[rev-vdW-DF2//r²SCAN+rVV10] OH-terminated amorphous HfO2 (6.7 OH nm⁻²), full inhibitor layer of dichlorodimethylsilane (bound by SiMe2Cl2 + H* → SiC2H6Cl* + HCl), 1.19 nm² supercell, coverage of 3.3 molecules/nm² (remark: r2SCAN+rVV10 missed its lab check on layers' densities and losses; one patch of a glass that a learned potential made): total reaction energy of the layer divided by its number of molecules = -0.26 eV